* polar orthorhombic (Pca21) Hf0.5Zr0.5O2 with Sr on 3.12% of the cation sites and compensating vacancies on 1.56% of the O sites, (111) film at -1% biaxial strain, one quasi-random Zr16Hf15SrO63 cell: r2SCAN+rVV10 mean Bader charge of O -1.35 e
* AlClI₃* → AlI₃* + Cl* on Al/Cu-terminated η2-CuAl(001) (axes b < c < a): harmonic transition-state theory on RPBE//rev-vdW-DF2 log10 of the forward rate constant in s⁻¹ (200 °C) 12.5, log10 of the forward rate constant in s⁻¹ (300 °C) 12.5, log10 of the forward rate constant in s⁻¹ (400 °C) 12.5, log10 of the backward rate constant in s⁻¹ (300 °C, per site at unit coverages) 9.5
* reaction Ru(dmbd)(CO)3* → Ru(CH3C(CH)C(CH2)CH3)(CO)3* + H* on Ru(10-15) precovered with 1.2 dmbd per nm², 1.69 nm² cell, dmbd: 2,3-dimethylbutadiene: rev-vdW-DF2 C-H distance in the transition state (breaking bond) 1.64 Å, magnitude of the transition state's imaginary frequency (rigid slab) 850 cm-1, net Bader charge on the adsorbate in the transition state -1.87 e, zero-point correction to the forward barrier -0.10 eV
* O on N's site with added H near the interface of Si3N4 on the polar faces of GaN, at a depth of 6.0 Å in GaN, measured from interface 2 between its N face (0001̄) and Si₃N₄: HSE06 (remark: one site in one model; a metastable level; this method missed its lab check) transition level above valence band of GaN (+1/0) 1.27 eV
* amorphous mixed oxide of indium, gallium and zinc in the atomic proportions 2:3:1, O atom (bonded to 2 In and 1 Ga; 3.24 Å from the defect) at an O vacancy (charge 0; the missing O was bonded to 1 In and 2 Ga; nearest metals Ga at 1.6 Å, In at 1.7 Å, Ga at 2.2 Å, Zn at 2.9 Å and In at 3.1 Å): LAK on r2SCAN geometries (remark: such values missed their lab check; a learned potential made the glass) quadrupole coupling C_Q of ¹⁷O 4.65 MHz
* normal In-O bond in the near-interface region of Al₂O₃ on cation-terminated In₀.₅Ga₀.₅As(001), 0.5 Å into the amorphous Al2O3 from interface 1, the upper cation-terminated (001) face of In0.5Ga0.5As against Al2O3, total charge 0, reaction: In-O + H2O → In-OH + H-O: RPBE (remark: one path at one site in one model; the products have a lower arrangement; not checked against measurements) energy of the final state relative to the neutral site alone and H2O in the gas 0.96 eV
* a single Ti adatom at a B step (with a triangular microfacet) of Pd(111): transition-state theory on r2SCAN+rVV10 with PBEsol's prefactor (remark: this method missed its lab check on barriers; the adatom is metastable, as it's lower once it enters or rearranges the surface; the slab's magnetism may be an artefact) rate per path of descending the step by a hop (25 °C) 1.4e-08 s⁻¹, rate per path of descending the step by a hop (100 °C) 0.00018 s⁻¹, rate per path of descending the step by a hop (250 °C) 8.3 s⁻¹, rate per path of descending the step by a hop (400 °C) 3200 s⁻¹
* TiN(111), with a full layer of O in the places of the next N, and H on one O in three, C atom (in CHF2; bonded to H and 2 F, and to O of the surface) of reacted CF2 (turned into CHF2 (with H from the slab, on O)), coverage 1.08 per nm²: r2SCAN+rVV10 (remark: an idealized termination; other products may be lower) bond length C-H 1.09 Å, shortest bond length C-F 1.36 Å, longest bond length C-F 1.37 Å, bond length C-O (to the surface) 1.36 Å, height above the adsorbate-free surface's top heavy atom 1.4 Å